DFT results

compound & symmetry & system & theory & remark & result \\
\hline
monoclinic S4VZr(010) slab & Pc, #7 & 12.0-Å-thick slab & SevenNet-l3i5 (machine-learned potential) & - & surface energy γ 0.7 J m⁻² \\
tetragonal GaHfS & P4/nmm, #129 & neutral Ga antisite on the S site (Ga_S), supercell size: 24 atoms, reference: pure elements & HSE06 & doubtful: it includes the strain energy of another functional's geometry & defect formation energy 2.9 eV \\
trigonal Si7Zr10 & P-31m, #162 & - & r2SCAN+D3(BJ) & - & mean density of states in a window of roughly ±0.4 eV centred on E_F 0.547 states/eV per atom \\
CaIr2RhAl4 & R-3m & (10-10) surface, 3.6 Å film & HSE06 & - & E_vac − E_F 3.9 eV \\
tetragonal MoW6 & I4/mmm, #139 & - & PBEsol & - & bulk modulus K 318 GPa \\
hexagonal CoMoRu4 & P-6m2, #187 & - & PBEsol & - & bulk modulus K 307 GPa \\
tetragonal Bi2CaMgRb2 & P-4m2, #115 & neutral Ca antisite on the Mg site (Ca_Mg), supercell size: 24 atoms & r2SCAN & - & calculated largest gap near E_F 1.141 eV; calculated HOMO-LUMO gap 1.141 eV \\
In3BAs2Sb2 & Cm & (010) surface, 8.4 Å film & HSE06 & - & E_vac − E_CBM 3.8 eV \\
α′-Ag3In & Pm-3m & (311) surface, 3.7 Å film & r2SCAN & doubtful & mean density of states in a window of roughly ±0.2 eV centred on E_F 0.468 states/eV per atom \\
trigonal MoP4TaW2 & P3m1, #156 & Zr at the W position (Zr_W) (site 1 of 2), site fraction 1/8 & HSE06 & - & ΔE_sub -2.0 eV \\
La5RuTe4 & I4/m & (001) surface, 6.4 Å film & r2SCAN & - & surface energy γ 0.5 J m⁻² \\
Ba2Mg4In3Ga & C222 & Ag substituting for In (5-fold site), 1 in 9 & PBEsol & - & mean density of states in a window of roughly ±0.4 eV centred on E_F 0.602 states/eV per atom \\